crystal; system; functional; remark; result
S at the (11-22)[1-100] symmetric tilt grain boundary in hcp Ru; 1.06 solute atoms per nm²; RPBE; the same calculation in r2SCAN missed its lab check; segregation energy from its most stable site in bulk Ru (negative if bound) (most stable site) -0.82 eV
Al diffusion along the coincidence-site-lattice interface between Ru(0001) and Ti-terminated TiN(111); matched at 16:13 surface cells, rotated by 13.9°, TiN strained by 0.3% and 0.3%; DFT-r2SCAN; "this method missed its lab check; an idealized interface"; segregation energy from its most stable site in bulk Ru (negative if bound) -0.28 eV